| formula | symmetry | functional | remark | net magnetic moment μ [Bohr magnetons per atom] |
|---|---|---|---|---|
| CaZn4O5 (calcium zinc oxide) | Cmc21 | r2SCAN+rVV10 | - | 0.00 |
| MgZnS2 | P-4m2 | HSE | - | 0.00 |
| Mg-Zr-Zn compound MgZrZn2 | P4/mmm | r2SCAN+rVV10 | - | 0.00 |
| SrGd2O4 | Pnma | r²SCAN | - | 0.00 |
| Zn3Ca3Te2O12 garnet | - | r2SCAN+rVV10 | - | 0.00 |
| Gd3AuO6 (gadolinium gold oxide) | P-1 | r²SCAN | - | 0.00 |
| LiGaGe2Se6 | Cc | r²SCAN | - | 0.00 |
| TeSe2 | R-3m | r2SCAN+rVV10 | - | 0.00 |
| Zn7Ga16SnGe8N32 | I-42m | r2SCANh | - | 0.00 |
| BaSrLuBiO6 | Pc | r2SCAN+rVV10 | - | 0.00 |
| Ba7NiTa16O48 | Cm | GGA-PBEsol | the magnetic order is undecided | 0.03 |
| GeClF3 | Cmc21 | r2SCAN+rVV10 | - | 0.00 |
| KGdW2O8 | C2/c | r2SCAN+U | the magnetic order is undecided | 0.00 |
| HoTaN2 | R-3m | r²SCAN | 4f moments left out | 0.00 |
| ReSbO6 | P4/mmm | r²SCAN | - | 0.00 |
| Er6CoTe2 (erbium cobalt telluride) | Amm2 | GGA-PBEsol | 4f moments left out | 0.00 |
| NiCu3 | Pm-3m | BEEF-vdW | - | 0.00 |
| potassium zinc phosphate (KZnPO4) | Pna21 | r2SCAN+rVV10 | - | 0.00 |
| tin ditelluride (SnTe2) | P-3m1 | rev-vdW-DF2 | - | 0.00 |
| V7In24SbO56 | Fmm2 | r²SCAN | - | 0.00 |
| AlGe | P-1 | revTPSS | - | 0.00 |
| Ca4Ni3C3N2 | C2/m | LDA | - | 0.00 |
| BaIn2P2 (barium indium phosphide) | P63/mmc | r2SCAN+rVV10 | - | 0.00 |
| rock salt zirconium nitride | - | GGA-PBEsol | - | 0.00 |